{"formula": "BaHgSe2", "sg": "Pmc21", "xc": "r2SCAN+rVV10", "5p orbital population per Ba atom (occupied states)": 6.0, "DOS-weighted average of E − E_VBM over occupied Ba 5p states [eV]": -12.38, "5d orbital population per Hg atom (occupied states)": 9.9, "DOS-weighted average of E − E_VBM over occupied Hg 5d states [eV]": -6.55, "4p orbital population per Se atom (occupied states)": 5.2, "DOS-weighted average of E − E_VBM over occupied Se 4p states [eV]": -1.69}
{"formula": "KNa3TiO4", "sg": "P-1", "xc": "DFT-r2SCAN", "3p orbital population per K atom (occupied states)": 6.0, "DOS-weighted average of E − E_VBM over occupied K 3p states [eV]": -12.34, "3d orbital population per Ti atom (occupied states)": 2.2, "DOS-weighted average of E − E_VBM over occupied Ti 3d states [eV]": -1.75, "2p orbital population per O atom (occupied states)": 5.1, "DOS-weighted average of E − E_VBM over occupied O 2p states [eV]": -1.07}